Calculated properties

When the initial uptake of Mo(C6H6)2 after the inhibitor acetylacetone (enol) (100 Pa; a layer with a one-molecule gap in each cell wherever it stays) on bare W(110) versus amorphous Si3N4 with 4.3 NH2 and 4.3 NH per nm² (precursor at 10 Pa) is calculated with transition-state theory on optB88-vdW//r2SCAN+rVV10 (no better than guessing on published processes) (remark: r2SCAN+rVV10 missed its lab check on sticking probabilities; first steps on ideal surfaces, not a film's selectivity; one patch of a glass that a learned potential made; the slab has a lower form; this approach missed its lab check on selectivity; uptake on Si3N4 may be too low; uptake on W(110) may be too high), the log10 of the W(110)/Si3N4 uptake rate ratio at 150 °C is 8.9, the log10 of the W(110)/Si3N4 uptake rate ratio at 250 °C is 8.0 and the log10 of the W(110)/Si3N4 uptake rate ratio at 350 °C is 7.4.